Task: estimate the r2SCAN+rVV10 result for the reaction O-ZrCl3* + H → O-ZrCl2* + HCl (ligand's removal by a hydrogen atom; following O-H* + ZrCl4 → O-ZrCl3* + HCl; the grafted Zr is bonded to one O and one OH of the surface) on hydroxylated α-cristobalite SiO₂(101) (single silanols, 4.9 OH/nm²) (cell area 1.63 nm²).
Answer: zero-point correction to the activation barrier (from the adsorbed state) 0.01 eV, zero-point correction to the transition-state energy (relative to the separated reactants) 0.03 eV and zero-point correction to the reaction energy (from the separated reactants to the separated products) 0.14 eV

Q: What does r2SCAN+rVV10 give for the reaction Si-H* + AlMe2Cl → Si-AlMeCl* + CH4 (ligand exchange on a hydrogen-ended surface) on dimerized silicon (100)-(2×1) with one Si–H bond per dimer atom (cell area 1.18 nm²)?
A: The zero-point correction to the activation barrier (from the adsorbed state) is -0.01 eV, the zero-point correction to the transition-state energy (relative to the separated reactants) is 0.01 eV, the zero-point correction to the adsorption energy before reaction is 0.02 eV and the zero-point correction to the reaction energy (from the separated reactants to the separated products) is 0.07 eV.

Q: What does r2SCAN+rVV10 give for the etch step *RuOF2 + *F → RuOF3(g) (the Ru is an adatom, and takes F from the terrace) on Ru(0001) with 4.0 F per nm² on its terrace (1.01 nm² cell) (remark: other bonds change too)?
A: The zero-point correction to the activation barrier is -0.01 eV.

Task: estimate the r2SCAN+rVV10 result for the reaction SiH3* + H* → SiH2* + H2(g) (elimination from an adsorbed fragment; the group's H leaves with the other site's H, and its Si atom bonds to that site) at an atom of a step's edge and the lower terrace's nearest (C-SiH3 and Si-H) on 4H-SiC(0001) with bilayer-height steps and H termination away from the reaction site (2.62 nm² supercell).
Answer: zero-point correction to the activation barrier (from the start of the path) -0.10 eV and zero-point correction to the reaction energy (to the separated products) -0.19 eV

Q: What does r2SCAN+rVV10 give for the reaction N-H* + SiI4 → N-SiI3* + HI (first ligand exchange) on β-Si3N4(0001) with 6.0 NH2 and 6.0 NH per nm² (1.50 nm² cell)?
A: The zero-point correction to the activation barrier (from the adsorbed state) is 0.02 eV, the zero-point correction to the transition-state energy (relative to the separated reactants) is 0.03 eV, the zero-point correction to the adsorption energy before reaction is 0.01 eV and the zero-point correction to the reaction energy (from the separated reactants to the separated products) is -0.16 eV.

Q: What does r2SCAN+rVV10 give for the ligand transfer F* + HBr → Br* + HF, which hands Br to a top Al atom (originally bonded to 3 O and 3 F) on fluorinated α-Al₂O₃(0001) with 15.3×10¹⁴ F/cm² (1.37 nm² supercell)?
A: The zero-point correction to the activation barrier (from the adsorbed state) is 0.06 eV, the zero-point correction to the transition-state energy (relative to the separated reactants) is 0.08 eV, the zero-point correction to the adsorption energy before reaction is 0.02 eV and the zero-point correction to the reaction energy (from the separated reactants to the separated products) is 0.03 eV.

Q: What does r2SCAN+rVV10 give for the reaction Cl* + H* → HCl (ligand's removal by adsorbed hydrogen; following HCl → Cl* + H*) on uncovered W(110) surface (1.13 nm² supercell)?
A: The zero-point correction to the activation barrier is -0.04 eV and the zero-point correction to the reaction energy (to the separated products) is -0.03 eV.

Q: What does r2SCAN+rVV10 give for the reaction O-H* + Hf(MeCp)2Me(OMe) → O-Hf(MeCp)2Me* + MeOH (first ligand exchange) on hydroxylated monoclinic HfO2(-111), with 2.3 terminal OH and 2.3 bridging OH per nm² (1.31 nm² cell)?
A: The zero-point correction to the activation barrier (from the adsorbed state) is -0.05 eV, the zero-point correction to the transition-state energy (relative to the separated reactants) is 0.00 eV, the zero-point correction to the adsorption energy before reaction is 0.05 eV and the zero-point correction to the reaction energy (from the separated reactants to the separated products) is -0.03 eV.

Task: estimate the r2SCAN+rVV10 result for the etch step *IrF2 + *F → IrF3(g) (the Ir is an adatom, and takes F from the terrace) on Ir(111) with 1.0 F per nm² on its terrace (1.02 nm² cell) (remark: the saddle may be that of another motion).
Answer: zero-point correction to the activation barrier -0.01 eV

Q: What does r2SCAN+rVV10 give for the reaction Mg(C5H5)2(g) + NH2* → NH(MgC5H5)* + C5H6(g) (exchange with a surface group; the two bonds swap partners) at a surface In atom on otherwise uncovered (101̄0) surface of InN (H on an adjacent N, 1.61 nm² surface cell) (remark: the saddle covers only a later part of the step; the surface rearranged as it relaxed)?
A: The zero-point correction to the activation barrier (from the start of the path) is -0.12 eV and the zero-point correction to the transition-state energy (relative to the separated reactants) is -0.13 eV.

Task: estimate the r2SCAN+rVV10 result for the etch step (*Ge)2(*GeBr)GeBr → the surface without it + GeBr2(g) (GeBr2 leaving, with its neighbour's Br; once the site has reacted with 1 Br2) on bare Ge(100), with buckled dimers (p(2×2)) (1.28 nm² cell) (remark: the saddle covers only part of the step).
Answer: zero-point correction to the activation barrier -0.02 eV

Task: estimate the r2SCAN+rVV10 result for the reaction HfCl4 → HfCl3* + Cl* (dissociative adsorption) on bare wurtzite ZnO(10-10) (1.34 nm² cell).
Answer: zero-point correction to the activation barrier (from the adsorbed state) -0.01 eV, zero-point correction to the transition-state energy (relative to the separated reactants) 0.01 eV, zero-point correction to the adsorption energy before reaction 0.03 eV and zero-point correction to the reaction energy (from the separated reactants to the product) 0.01 eV

Task: estimate the r2SCAN+rVV10 result for the reaction PH3(g) → PH2* + H* (dissociative adsorption) at the two atoms of one dimer (bare Si and bare Si) on clean Si(001)-2×1 with one Ge atom at the nearest top-layer site of the same type, not bonded to the site (2.36 nm² supercell) (remark: the adsorbed state is at another site).
Answer: zero-point correction to the activation barrier (from the adsorbed state) -0.09 eV and zero-point correction to the adsorption energy before reaction 0.09 eV

Q: What does r2SCAN+rVV10 give for the reaction SiH4(g) → SiH3* + H* (dissociative adsorption) at the two atoms of one dimer (bare Ge and bare Ge) on clean Si0.75Ge0.25(001)-2×1, strained to the lattice of Si (−1.0%) (2.36 nm² cell) (remark: one random arrangement of the alloy)?
A: The zero-point correction to the activation barrier (from the adsorbed state) is -0.04 eV, the zero-point correction to the transition-state energy (relative to the separated reactants) is -0.01 eV, the zero-point correction to the adsorption energy before reaction is 0.03 eV and the zero-point correction to the reaction energy (from the separated reactants to the product) is 0.04 eV.

Q: What does r2SCAN+rVV10 give for the etch step CH3Cl(g) → CH3 (on 1 O) + Cl (on 1 Zr) (CH3Cl breaking its C-Cl bond) on clean (1̄11) facet of m-ZrO₂ (1.33 nm² supercell)?
A: The zero-point correction to the activation barrier (from the adsorbed state) is -0.03 eV, the zero-point correction to the transition-state energy (relative to the separated reactants) is 0.02 eV, the zero-point correction to the adsorption energy before reaction is 0.05 eV and the zero-point correction to the reaction energy (from the separated reactants to the product) is 0.05 eV.

Task: estimate the r2SCAN+rVV10 result for the reaction N2H4(g) → N2H3* + H* (dissociative adsorption; N2H3 goes to the Ga atom and H to the N atom) at two bonded surface atoms (bare Ga and bare N) on clean GaN(112̄0) surface (cell area 1.14 nm²).
Answer: zero-point correction to the activation barrier (from the adsorbed state) -0.12 eV, zero-point correction to the transition-state energy (relative to the separated reactants) -0.07 eV, zero-point correction to the adsorption energy before reaction 0.06 eV and zero-point correction to the reaction energy (from the separated reactants to the product) 0.06 eV